crystal; case; functional; remark; result
bond-breaking attack by aqueous H2O2, whose O–O bond stays intact, on the Ti–O bond of the Ti-silicate model cluster TiF3–OSi(OH)3; 3 additional explicit water molecules, 1 M etchant, pathway in which the metal first binds the incoming group; r2SCAN-D4/SMD//B3LYP-D4; "this method missed its lab check; includes the metal's uptake of water; the metal may hold too few waters; forms with a further bridge, which can be much lower, were left out"; "G(TS5, Ti–O cleavage) − G(separated reactants) at 25 °C -31.3 kJ mol⁻¹; relative Gibbs energy of the post-reaction complex (25 °C, separated reactants as zero) -49.0 kJ mol⁻¹"
reaction in water in which HO2⁻ retains its O–O bond while cleaving the Ta–O bond of a TaO(OH)2-OTaO(OH)2 cluster used to model Ta2O5; 3 additional explicit water molecules, 1 M etchant, pathway in which the metal first binds the incoming group; ωB97M-V/C-PCM//B3LYP-D4; "this method missed its lab check; no saddle was found, so a constrained structure stands in for it; includes the metal's uptake of water; the metal may hold too few waters; forms with a further bridge, which can be much lower, were left out"; G(TS5, Ta–O cleavage) − G(separated reactants) at 25 °C -156.0 kJ mol⁻¹
reaction of the HF2⁻ anion with SiH2(OH)–SnH3 (model compound for SiGeSn) that cleaves the Si–Sn linkage in water; 3 extra explicit H2O, [etchant] = 1 M, associative pathway; r2SCAN-D4/SMD//B3LYP-D4; this method missed its lab check; "ΔG(TS5) vs. separated reactants (2 H transfers, 25 °C) -6.2 kJ mol⁻¹; relative Gibbs energy of the post-reaction complex (25 °C, separated reactants as zero) -82.1 kJ mol⁻¹"
Si–Ge bond cleavage in SiF3-Ge(SiH3)3 (a cluster model of SiGe) by F⁻ in aqueous solution; 3 extra explicit H2O, [etchant] = 1 M, associative pathway; r2SCAN-D4/SMD//B3LYP-D4; this method missed its lab check; "free energy ΔG at 25 °C of transition state 5 (transfer of hydrogen) relative to the free reactants -33.9 kJ mol⁻¹; relative Gibbs energy of the post-reaction complex (25 °C, separated reactants as zero) -106.5 kJ mol⁻¹"